Formula; Case; Theory; Remark; Hf-177 isotropic HFCC [MHz]; Dipolar ¹⁷⁷Hf hyperfine coupling constant T (A∥ = a_iso + 2T) [MHz]
monoclinic hafnia; W_Hf–Ca_Hf center, charge +1, spin 1/2, about C1 symmetry, nucleus: Hf with 7 O at 2.04 to 2.20 Å, 2.09 Å from the atom with the most spin; PBEsol on HSE06 geometries; "this charge is never the stable one; the isotropic part lacks core polarization"; -16.5; -0.45